According to DFT-HSE06, the (010) AsIn<sub>3</sub>PSb surface (space group Cm) (8.7 Å thick film) has an electron affinity χ of 3.59 eV.